DFT results

* TiSnPtSe6 (P3m1): r²SCAN+D3(BJ) DOS near EF (about ±0.2 eV) 0.136 states/eV per atom
* CoPd4In3 (P2/m), -0.8% biaxial strain in the (001) plane: r2SCAN average volume per atom 16.4 Å³ per atom
* LuIn2 (P6/mmm): GAM heat of formation -0.22 eV per atom
* C14H14B2N2O12Pt (P-1), at 4.5 GPa: r²SCAN+D3(BJ) (remark: without LO-TO splitting) highest phonon wavenumber at q = 0 (without LO–TO splitting) 3590 cm^-1
* Ti3N2 (R-3c), on the lattice of Zr3N2: PBEsol DOS near EF (about ±0.2 eV) 0.610 states/eV per atom
* Na2FeSnSe4 (I-4): r2SCAN (remark: not the ground state; doubtful: it includes the strain energy of another functional's geometry) heat of formation -0.78 eV per atom
* TaV2MoO6 (R3), -1.6% biaxial strain in the (0001) plane: PBEsol+U (remark: doubtful: the cells may differ in a second way, such as a distortion that only some of them made, so their differences needn't come from the stated change) net magnetization 0.50 μB/atom
* Hf3Br2Cl4 (P3m1), -1.5% biaxial strain in the (0001) plane: HSE06+D3 average volume per atom 21.9 Å³ per atom
* Co3Ni5Si4 (P3m1), on the lattice of Co3Ni5Ge4: BEEF-vdW (remark: doubtful) net magnetization 0.08 μB/atom
* Eu2STe (P4/mmm): r2SCAN average volume per atom 30.4 Å³ per atom
* Au2Cu2O3 (I41/amd): PBEsol+U spin polarisation near the Fermi level -24.34 %
* CoNi2 (Cmcm): LDA DOS near EF (about ±0.2 eV) 1.232 states/eV per atom, spin polarisation near the Fermi level -73.80 %, largest local magnetic moment (spin contribution) 1.601 μ_B